Calculated properties

bcc Mo(110) / one sheet of h-BN / bcc Mo(110) junction, bottom first, surface-cell ratio 7:9:7, strained no more than 1.3%, each crystal rotated 6° then 6° from the previous one measured between close-packed rows, zigzag rows of the sheet by vdW-DF-cx (remark: the same calculation in r2SCAN missed its lab check; an idealized interface; a layer is distorted or partly rebuilt) → work of adhesion (between the lower Mo and the h-BN) 1.38 J/m²
face-centred cubic Ir(111) contact with a 2-atomic-layer rocksalt-structure TiN(001) interlayer, bottom-to-top order, 16:11:16 commensurate interface supercell (surface cells per layer), max. strain 2.4%, layer-to-layer twist of close-packed rows 4°, then 4°, top electrode twinned with respect to the bottom one by RPBE (remark: the same calculation in r2SCAN missed its lab check; an idealized interface) → work of adhesion (between the lower Ir and the TiN) 1.17 J/m²
hcp ruthenium(0001) / CsCl-structured OsAl(110), bottom layer first, 10 lower to 5 upper surface cells, strain at most 2.4%, close-packed rows parallel by RPBE (remark: the same calculation in r2SCAN missed its lab check; an idealized interface) → work of adhesion (between the lower Ru and the upper OsAl) 4.16 J/m²
fcc Ir(111) / Ir2Si-terminated MnP-type IrSi(101) junction, bottom layer first, 12 lower to 3 upper surface cells, strain at most 1.8%, close-packed rows parallel by r²SCAN (remark: this method missed its lab check; an idealized interface) → work of adhesion (between the lower Ir and the upper IrSi) 3.77 J/m²